When the (11-20) surface of CdZnTe2 in P3m1 (8.8 Å film) is calculated with GLLB-SC, the calculated smallest direct gap is 2.958 eV.
We ran LDA on a (112̄0)-oriented CGeSi₂ surface in P3m1 (3.5 Å film) and found that its WF is 4.62 eV.
When GeSi2O6 in C2 is calculated with MACE-MPA-0 (machine-learned potential), the volume is 13.6 A^3/atom.
When a (110)-oriented GaO₄P surface in C222₁ (9.7 Å film) is calculated with PBE, the ionisation energy is 7.87 eV.